DFT results

DFT-PBE run on Pb3SnTe4 [P4/mmm] finished: lattice parameter a = 4.614 Å, lattice parameter c = 13.09 Å, density = 7.453 g/cm3, average nearest-neighbour interatomic distance = 3.249 Å, minimum first-shell distance around Sn = 3.228 Å, distance from tin to the furthest atom in its first coordination sphere = 3.263 Å